Computed values

Crystal  Space group  Functional  Result
RbTl2WF6  C2/m  r2SCAN+U  hole effective mass at 12° from the c* axis 10 m_0; b-axis hole effective mass 28 m_0
YbCrF6  R-3  r2SCAN+U  magnetic moment on the ytterbium atom -0.95 μB; magnetic moment on the chromium atom 2.40 μB
CaLa2Au3  Cmmm  r²SCAN  Ca-site Vzz 0.65 ×10²¹ V/m²; EFG asymmetry parameter η at the Ca site 0.17; magnitude of the Ca quadrupole coupling constant 0.644 MHz; highest nuclear quadrupole resonance frequency of calcium 0.138 MHz; La-site Vzz 3.54 ×10²¹ V/m²; EFG asymmetry parameter η at the La site 0.41
C10H8Cu3I3N2S  P-1  r2SCAN+rVV10 shifted to the HSE06 gap  RI (long-wavelength limit) 2.14; electronic part of the relative permittivity (εel) 4.59; real refractive index (589 nm) 2.44; optical anisotropy Δn in the long-wavelength limit 0.332; birefringence at a wavelength of 589 nm 0.671; direct optical absorption onset E_onset at 1 μm⁻¹ 2.17 eV
CrMn2Ru  P4/mmm  r²SCAN  ε2^inter(0.5 eV) 41; ε2^inter(0.75 eV) 41; ε2^inter(1 eV) 29; ε2^inter(1.25 eV) 28; ε2^inter(1.5 eV) 24; ε2^inter(2 eV) 18
Be(NH3)4Cl2  Pna21  r2SCAN+rVV10 shifted to the HSE06 gap  RI (long-wavelength limit) 1.57; electronic part of the relative permittivity (εel) 2.48; real refractive index (589 nm) 1.59; optical anisotropy Δn in the long-wavelength limit 0.012; birefringence at a wavelength of 589 nm 0.012; Vd 53
C7H10AgN3O3  P-1  r2SCAN+rVV10  N–H nearest-neighbor distance 1.02 Å; C–H nearest-neighbor distance 1.08 Å; O–N nearest-neighbor distance 1.25 Å; C–N nearest-neighbor distance 1.34 Å; Ag–N nearest-neighbor distance 2.18 Å
Cu3Ag  P4/mmm  r²SCAN  ε2^inter(3 eV) 5.9; ε2^inter(5 eV) 5.6
NiAu4Zn3  P4/mmm  r²SCAN  Drude plasma energy ħΩ_p 7.34 eV; root-mean-square Fermi velocity 9.48 ×10⁵ m/s; product of resistivity and mean free path 9.09 ×10⁻¹⁶ Ω m²; lowest free-carrier plasma energy 7.11 eV; maximum plasma energy ħω_p 7.45 eV; resistivity scaling figure of merit ρλ for the best axis 8.58 ×10⁻¹⁶ Ω m²
KAg3ZrS4  P-43m  r2SCAN+rVV10  average atomic basin volume of potassium from Bader analysis 23.1 Å³; average atomic basin volume of silver from Bader analysis 25.0 Å³; average atomic basin volume of zirconium from Bader analysis 13.7 Å³; average atomic basin volume of sulfur from Bader analysis 32.0 Å³
BaIrAl6  P4/mmm  r²SCAN  R at λ = 450 nm 47 %; R at λ = 550 nm 47 %; R at λ = 633 nm 47 %; R at λ = 650 nm 49 %
Ag2BiAsS4  Imma  r²SCAN  formation energy relative to the convex hull 91 meV/atom; cohesive energy 3.00 eV per atom; theoretical density 6.29 g/cm³; formation energy with SOC -0.120 eV per atom
Rb5KH6  C2/m  r2SCAN+rVV10  volume 26 Å³/atom
Rb2Sm2ZrSe6  C2/m  r2SCAN+rVV10  E(VB) − E(VB−1) 0.00 eV
CaRuAs2  P4/nmm  r²SCAN  width of the photon-energy range with hyperbolic dispersion 1.06 eV; mean ε2 over 800–2500 nm (interband only, no Drude term) 12
C14H10N6O4Zn  Cc  HSE  computed minimum direct band gap 4.45 eV; computed band gap in the presence of spin-orbit coupling 4.43 eV
Ti2MoMn  P4/mmm  r²SCAN  Ti-site Vzz 0.57 ×10²¹ V/m²; EFG asymmetry parameter η at the Ti site 0.00; magnitude of the Ti quadrupole coupling constant 3.40 MHz; highest nuclear quadrupole resonance frequency of titanium 0.728 MHz; Mo-site Vzz 2.93 ×10²¹ V/m²; EFG asymmetry parameter η at the Mo site 0.00
NiGa2Al6  P-62m  r²SCAN  R at λ = 450 nm 74 %; R at λ = 550 nm 70 %; R at λ = 633 nm 75 %; R at λ = 650 nm 75 %
Y3Ag2Sn4  C2/m  r²SCAN  ΔEf -0.6 eV per atom
Ca2NiCuP2  P-6m2  r²SCAN  C11 194 GPa; C12 74.6 GPa; C13 40.2 GPa; C33 121 GPa; C44 42.7 GPa
CaPd4As3  P4/mmm  r²SCAN  maximum ρλ over the transport axes 14.0 ×10⁻¹⁶ Ω m²
BaPbTc2O8  C2/m  r²SCAN  Tc–O nearest-neighbor distance 1.76 Å; Pb–O nearest-neighbor distance 2.51 Å; Ba–O nearest-neighbor distance 2.71 Å
AuI2  C2/m  r2SCAN+rVV10  volume 35 Å³/atom
MnIrO4  Pnc2  r2SCAN+U  magnetic moment on the manganese atom 2.91 μB; magnetic moment on the iridium atom -0.49 μB
C13H9BF2N2S  Cc  r2SCAN+rVV10  bulk modulus B0 11 GPa
K2Sn2Ge2O7  P-3m1  r²SCAN  occupation n_4s per Ge atom 0.5; centre of gravity of the occupied Ge 4s states with respect to the top of the valence band -8.10 eV; occupation n_4p per Ge atom 1.0; centre of gravity of the occupied Ge 4p states with respect to the top of the valence band -4.91 eV; occupation n_2p per O atom 5.1; centre of gravity of the occupied O 2p states with respect to the top of the valence band -3.22 eV
Sr2LaRh4Sn3  P-4m2  r²SCAN  dip position in the reflection spectrum 650 nm; reflectance at the local minimum of the reflection spectrum 44 %
Ga2TeS2  Cc  r2SCAN+rVV10  C46 -2.4 GPa
Pt2Al3  P-3m1  r²SCAN  free-carrier plasma energy without interband screening 5.54 eV; smallest principal value of unscreened ħω_p 4.31 eV; solar absorptance at zero transmittance 48 %; visible transmittance T_vis at a film thickness of 10 nm 34 %; mean ε2 over 800–2500 nm (interband only, no Drude term) 11
SrAu4Sn  C2/m  r²SCAN  ΔEf -0.4 eV per atom
ZrAuIn  P63mc  r²SCAN  N(EF) including spin-orbit coupling 0.27 per eV per atom
VSi2O6  C2/c  r2SCAN+U  n-type DOS effective mass 9.1 m_0; electron effective density of states (Nc) at room temperature 6.9e+20 cm⁻³; E(next same-spin CB) − E(lowest CB) 0.00 eV; energy separation to the opposite-spin conduction band minimum 0.82 eV; hole effective mass mp* 9.3 m_0; hole DOS mass mdh 9.4 m_0